We ran GGA-PBEsol on the (010) surface of Pd4Au3 (Immm) (9.9 Å film) and found that its DOS within ~0.2 eV of E_F is 1.272 states/eV per atom.
When a neutral bismuth vacancy (next to 3 Al and 1 Ga) in rhombohedral ordered Ga0.5Al0.5Bi (R3m) (periodic cell with 28 atoms) is calculated with LDA, the DOS within ~0.4 eV of E_F is 0.366 states/eV per atom.
We ran r²SCAN on a neutral lithium vacancy in tetragonal In2CuLiS4 (I-4) (periodic cell with 40 atoms) and found that its average outward breathing displacement of the defect's nearest neighbours is -0.074 Å and its max. displacement of host atoms is 0.076 Å.
We ran HLE17 on the orthorhombic BeSiN2(010) surface (Pna2_1) (8.6 Å thin film) and found that its conduction band minimum below the vacuum level is 3.63 eV.
When the rhombohedral SrGe2(11-20) surface (R-3m) (8.2 Å thin film) is calculated with LAK, the conduction band minimum below the vacuum level is 3.22 eV.
We ran LDA on cubic RuV3 (Fm-3m) and found that its DOS within ~0.4 eV of E_F is 0.692 states/eV per atom.
When Au3In4Sb2 (P3m1) is calculated with r2SCAN+D4, the DOS within ~0.4 eV of E_F is 0.328 states/eV per atom.
We ran HISS on chlorine substituting for oxygen (next to 1 Cu and 2 Mo) in MoCuO4-III (6.25% Cl-doped) (remark: not the ground state) and found that its net spin magnetic moment per cell is 3 μ_B.
We ran LDA on ZrS2I2 (P-1) (remark: doubtful: it includes the strain energy of another functional's geometry) and found that its formation energy per atom is -1.38 eV atom⁻¹.
We ran r2SCAN+SOC on aluminum substituting for cadmium in trigonal CdCuNaS2 (P3m1) (1 out of 9) (remark: doubtful) and found that its energy of substitution is 0.24 eV.
We ran HISS on a neutral O interstitial in Pd5Te (Cmmm) (36-atom cell) and found that its DOS within ~0.4 eV of E_F is 0.401 states/eV per atom.
We ran HISS on the hexagonal ScLuLa2O6(11-20) surface (P-6m2) (7.5 Å thin film) and found that its calculated band gap is 4.76 eV.